compound, system, theory, remark, ¹⁷O QCC (C_Q) [MHz]
a-InGaZnO4 at a low density of 5.53 g/cm³, "O atom (bonded to 2 In and 2 Zn at 1.92 to 2.12 Å), defect-free, melt-quenched sample 2", r2SCAN with semicore states, such values missed their lab check; a learned potential made the glass, -1.50